Compound; Symmetry; Method; Formation energy [eV per atom]
Ag2CrF8; P-1; r²SCAN; -1.92
In4As3Se; No. 121; r2SCAN+rVV10; -0.33
Ba2NpMoO6; No. 87; r²SCAN; -3.00
LaGe3; No. 63; r²SCAN; -0.49
TaW2B4; Immm; GGA-PBEsol; -0.55
Ta2NbS6; No. 12; r2SCAN+D4; -1.20
KNaSmNbO5; No. 129; r²SCAN; -2.92
olivine-type Ca2SnS4; -; r²SCAN; -1.62
MgHgTe2; I-42d; r2SCAN+rVV10; -0.58
Ag8PdGa7O16; No. 12; HSE; -1.15
Ni2PdTe4; Fd-3m; GGA-PBEsol; -0.27
Rb2RuO4; No. 62; r²SCAN; -1.48
TmZrNi8As4; No. 65; r²SCAN; -0.62
Ba24Bi15PaO64; No. 160; r²SCAN; -2.00
LiCuAl2Te4; No. 82; r²SCAN; -0.63
UVC2; No. 62; r²SCAN; -0.48